Calculated properties

unsupported 8-cation-layer (011) slab cleaved from ferroelectric o-ZrO₂ (Pca21), bare slab, polar direction along c; r2SCAN+rVV10 (remark: this method missed its lab check; it may have no barrier to the lower form; only metastable); expansion (+) or contraction (−) of the 7–8 cation layer spacing relative to bulk (numbering starts at the face the polarization points toward) -18.2 %